When Rb3Li2PdF9 [P-3m1] is calculated with r2SCAN, the ab-plane hole mass is 3.7 m_e. We ran r2SCAN on CsUNpO6 [Imma] and found that its c-axis hole mass mh,c is 13 m_e, its mh* (∥ b) is 16 m_e and its hole mass along the a-axis is 19 m_e.